- thermal ALD of CoSi2 on Co/Si-terminated CoSi2(110) from Co2(CO)8, then SiH3Cl, doses: 10 Pa for 2 s then 100 Pa for 10 s, with 5 s purges: a mean-field microkinetic model on rev-vdW-DF2 (worse than guessing on published processes) (remark: this model missed its lab check; growth from the precursor alone may be false; the model has no sink for the precursor's carbon, so any that stays limits growth; some by-products' volatility is assumed; saturation is unsure, as dense layers rebuild the surface; unlimited, CVD-like growth from an endless supply of gas, with solid C favoured; the amount may depend on the film's assumed reach) net Co growth per cycle at 300 °C 53 atoms/nm², net Si growth per cycle at 300 °C 110 atoms/nm², net Co growth per cycle at 400 °C 110 atoms/nm², net Si growth per cycle at 400 °C 220 atoms/nm²